compound, space group, system, method, remark, formation enthalpy [eV/atom], measured
NiPd5Te6, "P-3m1, No. 164", -, PET-OMat-S (machine-learned potential), -, -0.34, -
GaIn2PAs2, "Imm2, No. 44", -, PBE+D3(BJ), doubtful: it includes the strain energy of another functional's geometry, -0.22, -
TaTi3Te8, P-3m1, -, DFT (LDA), -, -0.62, -
AgRb4Cl5, "Immm, No. 71", -, PW91, doubtful: it includes the strain energy of another functional's geometry, -1.67, -
VPtRbF6, "Imma, No. 74", -, PBE+U, -, -2.46, -
AlGa2In3Sb6, "P3m1, No. 156", "P3m1-type order, 25% pairs of dissimilar atoms", PBEsol+D3(BJ), doubtful: it includes the strain energy of another functional's geometry, 0.01, -
MoZr2Ti2C5, "R3m, No. 160", -, DFT-PBEsol, -, -0.72, -
MgCd6O7, C2/m, -, DFT-PBEsol, -, -1.30, -
Pt6InAs, P4/mmm, -, TPSS, doubtful: it includes the strain energy of another functional's geometry, -0.20, -
P3Se2S, P-3m1, -, DFT-PBEsol, -, 0.21, -
LiNaH2S2, "Pccm, No. 49", -, DFT-PBE, -, -0.72, -
Ta4CN2, I4/mmm, -, LAK, doubtful: it includes the strain energy of another functional's geometry, -0.82, -
SnGe2Te3, "P3m1, No. 156", -, DFT-PBE, -, -0.15, -
CrWTaN3, "P-6, No. 174", -, MACE-MPA-0 (machine-learned potential), -, -0.41, -
Ni3MoGe2Si2, "Pm, No. 6", -, optB88-vdW, doubtful: it includes the strain energy of another functional's geometry, -0.20, -
trivanadium silicide (V3Si), "Fm-3m, No. 225", -, vdW-DF2, doubtful: it includes the strain energy of another functional's geometry, -0.10, "V3Si (cubic, Pm-3n): formation enthalpy = -154.9 kJ/mol, or -0.4014 eV/atom"
SnInNa2, "P63/mmc, No. 194", -, PBE+D3(BJ), -, -0.14, -
In7As2Sb5, "R3m, No. 160", -, DFT-PBE, -, -0.14, -
WAsBr, "P-6m2, No. 187", -, rev-vdW-DF2, -, 0.15, -
TiZrBa2O6, "P4mm, No. 99", -, DFT-r2SCAN, -, -3.55, -
orthorhombic zinc silicon nitride, "Pna21, No. 33", -, PBE+D3, doubtful: it includes the strain energy of another functional's geometry, -0.90, -
NiAs, Cmc21, -, DFT-PBEsol, -, -0.34, "NiAs (hexagonal, P63/mmc): formation enthalpy = -72 kJ/mol (298 K)"
ordered W0.5Mo0.5, "P4/mmm, No. 123", -, MACE-MPA-0 (machine-learned potential), -, 0.00, -
InTiP2, "P4/mmm, No. 123", -, rVV10, -, -0.30, -